First-principles data

Task: estimate the DD-PBE0 on HSE06 geometries result for an Al–Ta defect pair (Al(Hf)–Ta(Hf)) in m-hafnium oxide (charge +1, spin 1/2, about C1 symmetry, nucleus: Hf with 7 O at 2.03 to 2.31 Å, 2.31 Å from the atom with the most spin) (remark: a lower, rearranged state exists).
Answer: Voronoi spin population of the atom -0.009 electrons